Calculated properties

With HSE06, we obtain for the (110) facet of Hg1 K2 O2 (I4/mmm) (outermost layer Hg1 K2 O2, subsurface Hg1 K2 O2, from the bulk band edges) a valence band maximum below the vacuum level of 5.01 eV.